Computed values

r2SCAN predicts that an O atom (bonded to 1 In, 1 Ga and 1 Zn; 2.72 Å from the defect) at interstitial H (charge +1; as a hydroxyl; nearest metals Zn at 2.5 Å, In at 2.8 Å, In at 2.8 Å, Ga at 3.0 Å and In at 3.1 Å) in a-InGaZnO4 cooled at a rate of 270 × 10¹² K/s (remark: such values missed their lab check; a learned potential made the glass) has an electric quadrupole coupling constant C_Q of the O-17 nucleus of 4.82 MHz and an electric field gradient asymmetry parameter of 0.32.